Q: What does ωB97M-V//ωB97X-D3(BJ) give for free-electron attachment to vapor-phase NFBr2 releasing one bromine atom and leaving NFBr⁻ as a loosely bound adduct of its fragments (remark: not checked against measurements)?
A: The thermochemical threshold at 0 K is -0.86 eV.

Task: estimate the CCSD(T)//ωB97X-D3(BJ) result for the gas-phase dissociative ionization e⁻ + RhMeF → RhMe⁺ + F + 2 e⁻ (remark: not checked against measurements; spin-contaminated).
Answer: thermochemical threshold at 0 K 11.70 eV

Q: What does B2GP-PLYP-D3(BJ)//ωB97X-D3(BJ) give for the fragmentation of an isolated CrO2(OH) molecule into CrO2⁻ and OH upon electron attachment (remark: not checked against measurements; the double hybrid and the other functionals disagree; spin-contaminated)?
A: The thermochemical threshold at 0 K is 0.49 eV.

Q: What does r²SCAN-D4//ωB97X-D3(BJ) give for the gas-phase dissociative ionization e⁻ + SiH2(SMe) → SiH(SMe)⁺ + H + 2 e⁻ (remark: not checked against measurements)?
A: The thermochemical threshold at 0 K is 10.68 eV.

Task: estimate the PBE0-D3(BJ)//ωB97X-D3(BJ) result for the gas-phase dissociative ionization e⁻ + GaMe2(OSiMe3) → GaMe2 + OSiMe3⁺ (rearranged) + 2 e⁻ (remark: not checked against measurements).
Answer: thermochemical threshold at 0 K 10.71 eV

Task: estimate the ωB97M-V//ωB97X-D3(BJ) result for the O⁻ + GeI⁺ ion-pair channel of gas-phase GeOI under electron impact (remark: not checked against measurements).
Answer: thermochemical threshold at 0 K 9.78 eV

Task: estimate the PBE0-D3(BJ)//ωB97X-D3(BJ) result for the gas-phase dissociative ionization e⁻ + SiF3Cl → SiF3⁺ + Cl + 2 e⁻ (remark: not checked against measurements).
Answer: thermochemical threshold at 0 K 14.15 eV

Task: estimate the ωB97M-V//ωB97X-D3(BJ) result for e + AlF3 → F + AlF2+ + 2e (dissociative ionization, gas phase) (remark: not checked against measurements).
Answer: thermochemical threshold at 0 K 15.22 eV

Q: What does CCSD(T)//ωB97X-D3(BJ) give for the gas-phase dissociative electron attachment e⁻ + GaMe3(AsH3) → GaMe2(AsH3) + CH3⁻ (remark: not checked against measurements)?
A: The thermochemical threshold at 0 K is 3.23 eV.

Task: estimate the CCSD(T)//ωB97X-D3(BJ) result for dissociative electron capture by gaseous PO2Br to give POBr⁻ and atomic oxygen (remark: not checked against measurements).
Answer: thermochemical threshold at 0 K 3.38 eV

Task: estimate the PBE0-D3(BJ)//ωB97X-D3(BJ) result for the gas-phase dissociative ionization e⁻ + Zn(SiMe3) → Zn + SiMe3⁺ + 2 e⁻ (remark: not checked against measurements).
Answer: thermochemical threshold at 0 K 6.88 eV

Task: estimate the ωB97M-V//ωB97X-D3(BJ) result for e + AsHBr → H + AsBr+ + 2e (dissociative ionization, gas phase) (remark: not checked against measurements).
Answer: thermochemical threshold at 0 K 11.45 eV